DFT results

| Compound | Symmetry | System | Theory | Remark | Result |
|---|---|---|---|---|---|
| Al5As2Sb3 | R3m | - | SG4 | - | ΔH_f -0.1 eV/atom |
| CsAlSbH | R3m | - | PET-MAD-S 1.6 (machine-learned potential) | - | cell volume per atom 29 Å^3/atom |
| SrCaZn2Cl8 | I-4 | +3.6% shear strain between [001] and [110] | r2SCAN meta-GGA | - | lowest zone-center optical phonon frequency (negative if imaginary) 63.02 cm⁻¹; relative permittivity ε_r (electronic contribution, averaged over directions) 3.072; zero-frequency electronic refractive index (directional average) 1.753 |
| CuMo2Ru | Cmmm | - | HSE06 hybrid DFT | without LO-TO splitting | ω_max(Γ) 248 cm⁻¹ |
| BBr2MgO3RbZn | R3 | - | r2SCAN meta-GGA | - | cell volume per atom 24 Å^3/atom |
| Au2CSc2 | R-3m | - | HSE06 hybrid DFT | doubtful: it includes the strain energy of another functional's geometry | ΔH_f -0.6 eV/atom |
| AsSbSr3 | Pmmn | - | DFT-LDA | - | cell volume per atom 33 Å^3/atom |
| BeS4Zn3 | P-43m | [001] axis strained uniaxially by +0.8% | r2SCAN meta-GGA | - | cell volume per atom 18 Å^3/atom |